Calculated properties

At the B3LYP+SOC level, tetragonal ordered Cs0.5Rb0.5BrF (space group I4mm, No. 107) shows a computed energy gap of 3.79 eV. According to GGA-PBEsol, trigonal ordered GaP0.5As0.25Sb0.25 (space group P3m1, No. 156) has a ΔEf of -0.25 eV atom⁻¹.